Calculated properties

Cs1 Ga1 S3 Sr1 [Cmcm] | r2SCAN+rVV10 | computed E$_g$ 2.12 eV
Rb2Tb2NpS6 [C2/m] | HSE (remark: 4f levels left out) | computed E$_g$ 2.97 eV
Ca1 Cu3 Mn1 O12 Ru3 [R$\bar{3}$] | r2SCAN+U | computed E$_g$ 0.00 eV
O6 Pb2 Ta1 Y1 [C2/m] | HSE | computed E$_g$ 3.06 eV
C26H22Bi2Br6S4 [P-1] | r2SCAN+rVV10 | computed E$_g$ 2.18 eV
Ca1 Cl12 Mg5 [C2/m] | HSE | computed E$_g$ 6.84 eV
Ba3 Cd1 O9 Ta2 [P$\bar{3}$m1] | HSE | computed E$_g$ 5.12 eV
Bi2 Dy4 S9 [Pnma] | HSE (remark: 4f levels left out) | computed E$_g$ 1.69 eV